Simulation summary

Within r2SCAN, an isolated Co atom dissolved in low-density a-SiO2 (for q = -1, averaged over cells with only the lowest-energy site of each counted) (remark: this method missed its lab check; the glass is a bond-switching model) is found to have a distance from Co to its nearest atom of 1.85 Å.
Substitutional Co on the Nb site at the 1/2⟨111⟩ edge dislocation in Nb (No. 229) (1/2⟨111⟩(110) slip system, dislocation line along ⟨112⟩, one defect every 8.0 Å along the dislocation) was studied in PBEsol, where its distance from Co to its nearest atom (at the core) equals 2.42 Å, its Löwdin charge of Co (at the core) equals 0.38 e, its distance of its best site from the core's centre equals 0.9 Å and its excess Voronoi volume of its best site in the clean core equals -3.1 %.
Within r2SCAN, an Co atom added to borophosphosilicate glass (3 B : 2 P : 14 Si) (for q = -1, averaged over cells with only the lowest-energy site of each counted) (remark: this method missed its lab check; the glass is a bond-switching model) is found to have a distance from Co to its nearest atom of 1.85 Å.
Within r2SCAN, an extra Co atom in amorphous MgAl2O4 (charge 0, mean over cells' lowest sites) (remark: this method missed its lab check; a learned potential made the glass) is found to have a distance from Co to its nearest atom of 2.01 Å.
Within r2SCAN, interstitial Co in amorphous Si4O5N2 (for q = +1, averaged over cells with only the lowest-energy site of each counted) (remark: this method missed its lab check; a learned potential made the glass) is found to have a distance from Co to its nearest atom of 1.89 Å.